First-principles data

We ran rev-vdW-DF2 on Mo₃TiTe₈ (molybdenum titanium telluride) in C2/m (keeping the Zr₃TiTe₈ lattice) and found that its mean distance to the nearest neighbour is 2.786 Å and its mean distance from the Mo site to its 6 nearest neighbours is 2.820 Å.
We ran MACE-MPA-0 (machine-learned potential) on the V-Pd-In compound VPd₆In in P4/mmm and found that its bulk modulus is 155 GPa.